Calculated properties

- amorphous In-Ga-O with In:Ga = 1:1, O atom (neighbours Ga at 1.90 Å (which has 5 O), Ga at 2.01 Å (5 O), Ga at 2.07 Å (5 O), In at 2.26 Å (6 O)), pristine, quenched model 1, 1 eV broadening, energies calibrated against the measured ZnO peak: r2SCAN with half a core hole (remark: such values missed their lab check; a learned potential made the glass) photon energy at which the O K-edge absorption cross section first reaches 0.25 Mb 532.52 eV, O K-edge XAS centroid (528–548 eV) 539.25 eV, O K-edge NEXAFS peak position (1st of 4) 534.6 eV, O K-edge photoabsorption peak location (no. 2 of 4) 538.7 eV, E_peak (O K-edge absorption, peak 3 of 4) 540.8 eV, energy of the 4th of 4 peaks in the oxygen K-edge X-ray absorption spectrum 544.0 eV
- amorphous In-Ga-Zn-O (In:Ga:Zn = 4:1:1), O atom (neighbours Ga at 1.86 Å (which has 4 O), Zn at 2.12 Å (4 O), In at 2.16 Å (5 O), Zn at 2.18 Å (4 O); 2.54 Å from the defect) at an O vacancy (charge +2; the missing O was bonded to 1 In, 1 Ga and 2 Zn; nearest metals In at 2.3 Å, Zn at 2.4 Å, Zn at 2.5 Å, Ga at 3.1 Å and Zn at 3.2 Å), 1 eV broadening, energies calibrated against the measured ZnO peak: r2SCAN with a full core hole (remark: such values missed their lab check; a learned potential made the glass; includes a lasting rearrangement of the glass) photon energy at which the O K-edge absorption cross section first reaches 0.25 Mb 532.07 eV, O K-edge XAS centroid (528–548 eV) 538.29 eV, O K-edge NEXAFS peak position (1st of 2) 533.9 eV, O K-edge photoabsorption peak location (no. 2 of 2) 536.1 eV
- amorphous InGaZnO4, O atom (neighbours Ga at 1.80 Å (which has 4 O), Zn at 1.93 Å (4 O), In at 2.09 Å (5 O)), defect-free, quenched sample 1, rearranged to a lower form, 1 eV broadening, energy scale calibrated to ZnO's measured peak: r2SCAN with a full core hole (remark: such values missed their lab check; a learned potential made the glass) photon energy at which the O K-edge absorption cross section first reaches 0.25 Mb 531.89 eV, O K-edge XAS centroid (528–548 eV) 538.69 eV, O K-edge NEXAFS peak position (1st of 3) 535.0 eV, O K-edge photoabsorption peak location (no. 2 of 3) 537.8 eV, E_peak (O K-edge absorption, peak 3 of 3) 545.3 eV
- amorphous In-Ga-Zn-O (In:Ga:Zn = 5:1:3), mean spectrum of 8 random O atoms, pristine, quenched model 2, 1 eV broadening, energies calibrated against the measured ZnO peak: LAK with a full core hole on r2SCAN geometries (remark: such values missed their lab check; a learned potential made the glass) photon energy at which the O K-edge absorption cross section first reaches 0.25 Mb 531.69 eV, O K-edge XAS centroid (528–548 eV) 538.35 eV, O K-edge NEXAFS peak position (1st of 2) 533.9 eV, O K-edge photoabsorption peak location (no. 2 of 2) 537.0 eV
- amorphous In-Ga-Zn oxide (In:Ga:Zn = 1:1:4), O atom (neighbours Ga at 1.84 Å (which has 4 O), Zn at 1.92 Å (5 O), Zn at 1.95 Å (4 O)), defect-free, quenched sample 3, 1 eV broadening, energy scale calibrated to ZnO's measured peak: LAK with a full core hole on r2SCAN geometries (remark: such values missed their lab check; a learned potential made the glass) photon energy at which the O K-edge absorption cross section first reaches 0.25 Mb 531.86 eV, O K-edge XAS centroid (528–548 eV) 538.74 eV, O K-edge NEXAFS peak position (1st of 3) 534.5 eV, O K-edge photoabsorption peak location (no. 2 of 3) 537.4 eV, E_peak (O K-edge absorption, peak 3 of 3) 545.2 eV
- amorphous In-Ga-Zn oxide (In:Ga:Zn = 1:3:6), O atom (of those within 4 Å) whose 1s level changes most at an O vacancy (charge 0): r2SCAN with a full core hole (remark: such values missed their lab check; a learned potential made the glass; some sites may ionize in a larger cell; some sites include a lasting rearrangement of the glass) O K-edge XAS onset energy averaged over 17 sites (at a cross section of 0.25 Mb, broadened by 1 eV, aligned to the experimental ZnO peak) 531.93 eV, minimum O K-edge absorption onset over 17 sites (cross-section threshold 0.25 Mb, 1 eV broadening, calibrated to the measured ZnO peak) 530.66 eV, photon energy at which the O K-edge absorption cross-section rises to 0.25 Mb (highest of 17 sites, 1 eV broadening, calibrated on the experimental ZnO peak) 532.98 eV, O K-edge NEXAFS onset scatter (1σ, N = 17 sites) 0.63 eV, O K-edge absorption onset averaged over the 3 sites bonded to 2 Ga and 1 Zn (0.25 Mb threshold, 1 eV broadening, calibrated to the measured ZnO peak) 532.46 eV, O K-edge absorption onset averaged over the 6 sites bonded to 1 Ga and 3 Zn (0.25 Mb threshold, 1 eV broadening, calibrated to the measured ZnO peak) 532.08 eV
- amorphous In-Ga-Zn-O (In:Ga:Zn = 10:1:1), O atom (neighbours In at 2.11 Å (which has 6 O), In at 2.12 Å (6 O), In at 2.14 Å (5 O), In at 2.32 Å (6 O); 3.54 Å from the defect) at an O vacancy (charge +2; the missing O was bonded to 3 In; nearest metals In at 1.9 Å, In at 2.2 Å, In at 2.6 Å, In at 3.5 Å and In at 3.7 Å), 1 eV broadening, energies calibrated against the measured ZnO peak: LAK with a full core hole on r2SCAN geometries (remark: such values missed their lab check; a learned potential made the glass; the structure isn't a minimum in HSE06; includes a lasting rearrangement of the glass) photon energy at which the O K-edge absorption cross section first reaches 0.25 Mb 531.73 eV, O K-edge XAS centroid (528–548 eV) 538.42 eV, O K-edge NEXAFS peak position (1st of 2) 533.7 eV, O K-edge photoabsorption peak location (no. 2 of 2) 538.7 eV
- amorphous In-Ga-O with In:Ga = 3:1, hydroxyl's O at interstitial H (charge +1): r2SCAN with half a core hole (remark: such values missed their lab check; a learned potential made the glass; some sites aren't minima in HSE06; some sites include a lasting rearrangement of the glass) O K-edge XAS onset energy averaged over 16 sites (at a cross section of 0.25 Mb, broadened by 1 eV, aligned to the experimental ZnO peak) 533.49 eV, minimum O K-edge absorption onset over 16 sites (cross-section threshold 0.25 Mb, 1 eV broadening, calibrated to the measured ZnO peak) 532.54 eV, photon energy at which the O K-edge absorption cross-section rises to 0.25 Mb (highest of 16 sites, 1 eV broadening, calibrated on the experimental ZnO peak) 534.48 eV, O K-edge NEXAFS onset scatter (1σ, N = 16 sites) 0.43 eV, O K-edge absorption onset averaged over the 4 sites bonded to 2 In and 1 Ga (0.25 Mb threshold, 1 eV broadening, calibrated to the measured ZnO peak) 533.64 eV, average K-edge X-ray absorption threshold of the 9 oxygen sites bound to 3 In, taken where the cross section reaches 0.25 Mb with 1 eV broadening and calibration against the measured peak of ZnO 533.28 eV
- amorphous In-Ga-Zn-O (In:Ga:Zn = 3:1:1), O atom (neighbours In at 2.24 Å (which has 6 O), In at 2.28 Å (5 O), In at 2.32 Å (6 O), Zn at 2.32 Å (5 O), In at 2.38 Å (6 O)), pristine, quenched model 3, 1 eV broadening, energies calibrated against the measured ZnO peak: r2SCAN with a full core hole (remark: such values missed their lab check; a learned potential made the glass) photon energy at which the O K-edge absorption cross section first reaches 0.25 Mb 531.21 eV, O K-edge XAS centroid (528–548 eV) 537.89 eV, O K-edge NEXAFS peak position (1st of 2) 533.1 eV, O K-edge photoabsorption peak location (no. 2 of 2) 538.7 eV
- non-crystalline In2O3, O atom (neighbours In at 2.08 Å (which has 5 O), In at 2.12 Å (6 O), In at 2.14 Å (6 O)), pristine, quenched model 2, 1 eV broadening, energies calibrated against the measured ZnO peak: r2SCAN with half a core hole (remark: such values missed their lab check; a learned potential made the glass) photon energy at which the O K-edge absorption cross section first reaches 0.25 Mb 530.96 eV, O K-edge XAS centroid (528–548 eV) 538.10 eV, O K-edge NEXAFS peak position (1st of 4) 533.7 eV, O K-edge photoabsorption peak location (no. 2 of 4) 537.7 eV, E_peak (O K-edge absorption, peak 3 of 4) 540.9 eV, energy of the 4th of 4 peaks in the oxygen K-edge X-ray absorption spectrum 547.2 eV
- amorphous In-Ga-Zn-O (In:Ga:Zn = 4:2:3), O atom (neighbours Zn at 1.90 Å (which has 4 O), Zn at 1.92 Å (4 O), Zn at 2.00 Å (4 O), Zn at 2.01 Å (5 O)), pristine, quenched model 1, 1 eV broadening, energies calibrated against the measured ZnO peak: LAK with a full core hole on r2SCAN geometries (remark: such values missed their lab check; a learned potential made the glass) photon energy at which the O K-edge absorption cross section first reaches 0.25 Mb 532.33 eV, O K-edge XAS centroid (528–548 eV) 538.79 eV, O K-edge NEXAFS peak position (1st of 3) 534.5 eV, O K-edge photoabsorption peak location (no. 2 of 3) 535.8 eV, E_peak (O K-edge absorption, peak 3 of 3) 543.5 eV
- amorphous In-Zn-O with In:Zn = 1:1, O atom (of a hydroxyl; neighbours Zn at 1.96 Å (which has 5 O), Zn at 2.05 Å (4 O), In at 2.25 Å (5 O); H at 0.976 Å; 0.98 Å from the defect) at interstitial H (charge +1; as a hydroxyl; nearest metals Zn at 2.3 Å, Zn at 2.5 Å, In at 2.7 Å, Zn at 2.7 Å and In at 2.9 Å), 1 eV broadening, energies calibrated against the measured ZnO peak: LAK with a full core hole on r2SCAN geometries (remark: such values missed their lab check; a learned potential made the glass; includes a lasting rearrangement of the glass) photon energy at which the O K-edge absorption cross section first reaches 0.25 Mb 533.94 eV, O K-edge XAS centroid (528–548 eV) 539.33 eV, O K-edge NEXAFS peak position (1st of 2) 537.5 eV, O K-edge photoabsorption peak location (no. 2 of 2) 544.4 eV
- amorphous In-Ga-Zn-O (In:Ga:Zn = 1:1:2), O atom (of a hydroxyl; neighbours Zn at 1.97 Å (which has 4 O), In at 2.13 Å (6 O); H at 0.986 Å; 0.99 Å from the defect) at interstitial H (charge +1; as a hydroxyl; nearest metals Zn at 2.6 Å, In at 2.6 Å, In at 2.8 Å, Zn at 2.8 Å and Ga at 3.0 Å), 1 eV broadening, energies calibrated against the measured ZnO peak: r2SCAN with a full core hole (remark: such values missed their lab check; a learned potential made the glass) photon energy at which the O K-edge absorption cross section first reaches 0.25 Mb 532.88 eV, O K-edge XAS centroid (528–548 eV) 539.40 eV, O K-edge NEXAFS peak position (1st of 3) 536.8 eV, O K-edge photoabsorption peak location (no. 2 of 3) 538.8 eV, E_peak (O K-edge absorption, peak 3 of 3) 546.5 eV
- amorphous In-Ga-Zn-O (In:Ga:Zn = 3:1:2), O atom (neighbours In at 2.06 Å (which has 4 O), In at 2.07 Å (5 O), In at 2.17 Å (5 O); 2.08 Å from the defect) at an O vacancy (charge +2; the missing O was bonded to 2 In and 1 Ga; nearest metals In at 2.3 Å, In at 2.4 Å, Ga at 2.6 Å, Zn at 3.4 Å and Ga at 3.5 Å), 1 eV broadening, energies calibrated against the measured ZnO peak: r2SCAN with a full core hole (remark: such values missed their lab check; a learned potential made the glass) photon energy at which the O K-edge absorption cross section first reaches 0.25 Mb 530.54 eV, O K-edge XAS centroid (528–548 eV) 538.35 eV, O K-edge NEXAFS peak position (1st of 3) 533.4 eV, O K-edge photoabsorption peak location (no. 2 of 3) 536.2 eV, E_peak (O K-edge absorption, peak 3 of 3) 539.7 eV
- amorphous In-Ga-Zn-O (In:Ga:Zn = 2:1:1), O atom (neighbours In at 2.08 Å (which has 5 O), In at 2.13 Å (6 O), In at 2.16 Å (5 O); 2.86 Å from the defect) at an O vacancy (charge 0; the missing O was bonded to 2 In and 2 Zn; nearest metals Zn at 1.6 Å, Zn at 1.9 Å, In at 2.1 Å, In at 2.5 Å and Ga at 3.4 Å), 1 eV broadening, energies calibrated against the measured ZnO peak: r2SCAN with half a core hole (remark: such values missed their lab check; a learned potential made the glass) photon energy at which the O K-edge absorption cross section first reaches 0.25 Mb 530.99 eV, O K-edge XAS centroid (528–548 eV) 538.37 eV, O K-edge NEXAFS peak position (1st of 3) 533.5 eV, O K-edge photoabsorption peak location (no. 2 of 3) 536.1 eV, E_peak (O K-edge absorption, peak 3 of 3) 540.0 eV
- amorphous In-Ga-Zn oxide (In:Ga:Zn = 1:2:1), O atom (neighbours Ga at 1.85 Å (which has 4 O), Zn at 1.90 Å (4 O), Zn at 1.97 Å (5 O)), defect-free, quenched sample 3, 1 eV broadening, energy scale calibrated to ZnO's measured peak: r2SCAN with a full core hole (remark: such values missed their lab check; a learned potential made the glass) photon energy at which the O K-edge absorption cross section first reaches 0.25 Mb 532.06 eV, O K-edge XAS centroid (528–548 eV) 538.54 eV, O K-edge NEXAFS peak position (1st of 2) 534.5 eV, O K-edge photoabsorption peak location (no. 2 of 2) 540.0 eV
- amorphous In-Ga-Zn-O (In:Ga:Zn = 1:3:2), O atom (neighbours Zn at 1.88 Å (which has 4 O), Zn at 1.95 Å (4 O), In at 2.12 Å (5 O)), pristine, quenched model 2, 1 eV broadening, energies calibrated against the measured ZnO peak: r2SCAN with a full core hole (remark: such values missed their lab check; a learned potential made the glass) photon energy at which the O K-edge absorption cross section first reaches 0.25 Mb 531.06 eV, O K-edge XAS centroid (528–548 eV) 538.56 eV, O K-edge NEXAFS peak position (1st of 5) 532.4 eV, O K-edge photoabsorption peak location (no. 2 of 5) 535.1 eV, E_peak (O K-edge absorption, peak 3 of 5) 538.1 eV, energy of the 4th of 5 peaks in the oxygen K-edge X-ray absorption spectrum 540.7 eV